Computed values

TiPd5Au2 in I4/mmm by r²SCAN → mean Bader basin volume (Ti) 9.5 Å³, mean Bader basin volume (Pd) 15.9 Å³, mean Bader basin volume (Au) 17.5 Å³
La3In2Ga4 in C2/m by r²SCAN → mean Bader basin volume (La) 25.1 Å³, mean Bader basin volume (In) 28.7 Å³, mean Bader basin volume (Ga) 25.1 Å³
RhPdPtSn in F-43m by r²SCAN → mean Bader basin volume (Rh) 16.0 Å³, mean Bader basin volume (Pd) 14.9 Å³, mean Bader basin volume (Pt) 18.2 Å³, mean Bader basin volume (Sn) 14.5 Å³
wurtzite GeSi in P63mc by r²SCAN → mean Bader basin volume (Ge) 23.4 Å³, mean Bader basin volume (Si) 19.2 Å³